Simulation summary

[PBEsol] ordered Mg0.4Zn0.6S (space group R3m, No. 160), Sb at the Mg position (site 2 of 2), 1 in 8: net μ_spin per cell = 1 μB, largest atomic spin magnetic moment = 0.201 μB
[PBE] LiYGa4 (space group P-6m2), neutral Li vacancy, 36-atom cell, from the pure elements: defect formation energy = 0.88 eV
[PBE] GeCSi6 (space group Cm, No. 8), (010) surface, 5.6 Å film: average DOS within approximately ±0.2 eV of the Fermi level = 0.253 states/eV per atom
[MACE-MPA-0 (machine-learned potential)] Zr5CN4 (space group R-3m): formation energy per atom = -1.60 eV/atom